Calculated properties

[binary-encounter-Bethe (BEB) theory on Hartree-Fock orbitals with an ωB97M-V threshold] gaseous GaF2Cl, name: chlorodifluorogallium (remark: not checked against measurements): electron kinetic energy at the ionisation cross-section peak (E_peak) = 100 eV
[binary-encounter-Bethe (BEB) theory on Hartree-Fock orbitals with an ωB97M-V threshold] gaseous C2Cl4, name: tetrachloroethylene (remark: not checked against measurements): electron kinetic energy at the ionisation cross-section peak (E_peak) = 74 eV
[binary-encounter-Bethe (BEB) theory on Hartree-Fock orbitals with an ωB97M-V threshold] gaseous Me2S2, name: dimethyl disulfide (remark: not checked against measurements): electron kinetic energy at the ionisation cross-section peak (E_peak) = 66 eV
[binary-encounter-Bethe (BEB) theory on Hartree-Fock orbitals with an ωB97M-V threshold] gaseous SiH3, name: silyl radical (remark: not checked against measurements): electron kinetic energy at the ionisation cross-section peak (E_peak) = 56 eV
[binary-encounter-Bethe (BEB) theory on Hartree-Fock orbitals with an ωB97M-V threshold] gaseous SnF2, name: tin difluoride (remark: not checked against measurements): electron kinetic energy at the ionisation cross-section peak (E_peak) = 93 eV